| Formula | Case | Functional | Work function Φ of the adsorbate/substrate system [eV] |
|---|---|---|---|
| bare Ru(0001) surface | intact adsorbed Si(OEt)4, adsorbate coverage of 0.99 per nm² | r2SCAN on r2SCAN+rVV10 geometries | 2.73 |